Simulation summary

At the r2SCAN level, Co$_2$NbSc$_2$ (space group Immm) shows an average Bader charge of Sc of 1.49 e, an average Bader charge of Nb of -0.03 e and an average Bader charge of Co of -1.47 e.

According to r2SCAN+rVV10, PdLiRb$_2$Br$_6$ (space group R$\bar{3}$m) has an average Bader charge of Rb of 0.87 e, an average Bader charge of Li of 0.90 e, an average Bader charge of Pd of 0.67 e and an average Bader charge of Br of -0.55 e.

At the r2SCAN+U level, CsNaNpBr6 (space group P-31c) shows an average Bader charge of Cs of 0.89 e, an average Bader charge of Na of 0.88 e, an average Bader charge of Np of 2.20 e and an average Bader charge of Br of -0.66 e.

According to r2SCAN, Ir$_2$RhY$_3$ (space group P4/mmm) has an average Bader charge of Y of 1.67 e, an average Bader charge of Rh of -1.50 e and an average Bader charge of Ir of -1.75 e.